First-principles data

Compound & Case & Functional & Remark & Result \\
\hline
HfO2/SiO2/(001) Si heterostructure & added P atom (bonded to 1 O at 1.63 Å and 2 Si at 2.31 Å; 0.4 Å into the Si from the Si/SiO2 interface at the channel's lower face) at a Si dangling bond (backed by two Si and one O) with P in place of the Si (charge 0; 0.4 Å into the Si from the Si/SiO2 interface at the channel's lower face) in a stack & HSE06 ΔSCF & atoms' shifts narrowly missed their lab check; one small model of the interface & Si-VBM-referenced P 2p3/2 binding energy Eb with single-line calibration to experiment 129.60 eV \\
bare AlN(10-10) surface & N atom (bonded to 2 C and Hf) of intact adsorbed Hf(NMe2)4, adsorbate coverage of 0.59 per nm² & PBEsol ΔSCF on r²SCAN+rVV10 geometries & its lab check passed, but had no case like this; partly dissociated, with a bond stretched by over 18% & N 1s binding energy (referenced to the vacuum level of the adsorbate-free surface, calibrated to one measured line) 403.26 eV; nitrogen 1s core-electron binding energy shift (ΔCEBE) from the same level in the substrate 1.91 eV \\
cyclo[C(CH3)(SiH2)CHCHCHCH]* + * → cyclo[C(CH3)(SiH)CHCHCHCH]* + H* on Si-terminated ZrSi2(021), Miller indices referred to axes with c < a < b & - & optB88-vdW//rev-vdW-DF2 & not checked against measurements & reaction energy relative to isolated adsorbed species, without coadsorbate interactions -0.20 eV \\
gas-phase silylation Pt(MeCp)(CH3)3 + Si2H6 → Pt(MeCp)(SiH3)(CH3)2 + SiH3CH3 & - & ωB97X-D3(BJ) & - & ΔrS(298 K, 1 bar) -6.8 J/(mol K) \\
SrTiO3-based perovskite alloy with 6 Ba on the Sr sublattice and 6 Zr on the Ti sublattice per 8 formula units & one special quasirandom structure, relaxed to σ = 0, space group Cm, pseudocubic a ≤ b ≤ c, single-domain, T = 0 K, constant strain & LDA & not checked against measurements; the cell is polar, so this may be a frozen ferroelectric's response; omits the quantum motion that keeps real SrTiO3 non-polar & relative permittivity εr in the b direction from the D–E chord between ±1 MV/cm 66.8; polarization change ΔP along b under a field of 1 MV/cm applied in the stiffer sense 5.45 μC/cm²; energy storage density at 1 MV/cm along b, in the stiffer direction 2.67 J/cm³; field-induced polarization at 1 MV/cm along b in the softer sense 6.21 μC/cm²; energy storage density at 1 MV/cm along b, in the softer direction 3.13 J/cm³ \\
(Zn, Sn) co-doped layered hexagonal AlN with 4.17% Zn and 4.17% Sn on the cation sites, layers held flat & no applied stress, one SQS realization with cell contents Al44Zn2Sn2N48 & r²SCAN & not checked against measurements & relative energy (wurtzite phase = 0) 256.7 meV per formula unit \\
Sr,W co-doped antipolar orthorhombic Pbca Hf0.5Zr0.5O2 with 3.12% Sr and 3.12% W on the cation sites & no applied stress, one SQS realization with cell contents Hf15Zr15SrWO64 & LDA & not checked against measurements & smallest pseudocubic lattice constant 4.980 Å; intermediate pseudocubic lattice parameter 5.029 Å; longest pseudocubic axis 5.199 Å \\
protolytic ligand substitution of PtF6(g) with (CH3)2NNH2(g) that produces Pt(CH3N(CH3)NH)F5(g) and releases HF(g) & - & PW6B95-D3(BJ)//ωB97X-D3(BJ) & the same calculation in ωB97M-V missed its lab check on transition metals' reaction enthalpies; strong spin-orbit coupling is left out & heat of reaction ΔH at 298 K -434.7 kJ/mol \\